Simulation summary

Sn-doped Σ3 (112)[1-10] symmetric tilt grain boundary of fcc Rh, substituting for Rh 3.6 Å from the boundary plane, one solute atom per 0.71 nm² / DFT-r2SCAN (remark: this method missed its lab check) / segregation energy from a substitutional site in bulk Rh (negative if bound): 0.01 eV